* Mo3Si (space group Pm-3n, no. 223), free-standing 0.67 nm thick (100) film, 5 atomic layers, both faces Mo/Si-terminated, 300 K, current along the more conductive in-plane <100> axis, by projection on atomic spheres: r²SCAN ballistic conductance projected onto layer 1 from the top (Mo + Si), normalized to the total 29.2 %, proportion of the total ballistic conductance G_bal in atomic plane 2 from the top (a plane of molybdenum) 11.2 %, ballistic conductance projected onto layer 3 from the top (Mo + Si), normalized to the total 19.2 %
* clean Ru(0001), reaction Hf(MeCp)2Me(OMe) → Hf(MeCp)2(OMe)* + Me* (Hf(MeCp)2Me(OMe) = methoxo(methyl)bis(methylcyclopentadienyl)hafnium) at a full inhibitor layer of trimethoxy(propyl)silane (bound by Si(nPr)(OMe)3 → SiC6H15O3* + ½ H2; 1.9 per nm²), 1.57 nm² supercell: rev-vdW-DF2//r2SCAN+rVV10 (remark: not checked against measurements; a product has no bond to the surface, and might desorb) E(adsorbed products) − E(separated reactants) 0.46 eV
* reaction Mo(PhMe)* → Mo* + PhMe* on Mo(110): harmonic transition-state theory on r2SCAN+rVV10//rev-vdW-DF2 (remark: the same calculation in rev-vdW-DF2 missed its lab check on barriers) base-10 logarithm of the forward reaction rate constant in s⁻¹ at 200 °C 7.9, base-10 logarithm of the forward reaction rate constant in s⁻¹ at 300 °C 8.8, base-10 logarithm of the forward reaction rate constant in s⁻¹ at 400 °C 9.5, base-10 logarithm of the per-site reverse rate constant in s⁻¹ at 300 °C and unit coverages 8.6
* o-Hf0.5Zr0.5O2(100) on a-SiO2, O atom (bonded to 2 Hf at 2.10 to 2.33 Å and 2 Zr at 2.11 to 2.23 Å; 2.1 Å from the defect's centre; 3.0 Å into the orthorhombic Hf0.5Zr0.5O2 from the interface) at interstitial H (charge -1; 3.4 Å into the orthorhombic Hf0.5Zr0.5O2 from the interface) in a stack: HSE06 ΔSCF (remark: atoms' shifts narrowly missed their lab check; one small model of the interface; the alloy is an ordered stand-in) core-level O 1s binding-energy shift (relative to the mean line inside the orthorhombic Hf0.5Zr0.5O2 without the defect) -0.19 eV